First-principles data

We ran r2SCAN+rVV10 on TaGe₂(101̄1) [P6₂22] on top of AlN(112̄0) [P6₃mc] (remark: this method failed a lab check: work of separation) and found that its work per unit area to separate the interface into two free surfaces is 1.92 J m-2.
We ran r2SCAN+rVV10 with HSE06 band edges on BaNiO₃(101̄0) [P6₃/mmc] contacted by Cd(101̄0) [P6₃/mmc] (remark: this method failed a lab check: a barrier's change between two metals on one substrate) and found that its barrier height Φ_Bn is 0.485 eV and its barrier height Φ_Bp is 2.71 eV.
We ran DFT-r2SCAN on tetragonal SrLiNaSiO₄ [I4̄, no. 82] and found that its G is 48 GPa and its E is 123 GPa.
When thortveitite-type In2Ge2O7 [C2/m] is calculated with DFT-r2SCAN, the G is 54 GPa and the E is 144 GPa.